Simulation summary

Crystal, Symmetry, System, Theory, Remark, Result
ErCoSi2, Cmcm, "neutral Si vacancy, site 4c at 0 0.75 0.25, Si-rich", DFT-r2SCAN, -, ΔEf without atomic relaxation 3.01 eV
Mg5MnRh6, "Cmmm, orthorhombic", "neutral Mg monovacancy, site 2a at 0 0 0, Mg-rich", DFT-r2SCAN, ends as Rh on Mg's site beside a vacancy of Rh, ΔEf without atomic relaxation 3.59 eV; ΔM_tot 1.2 μB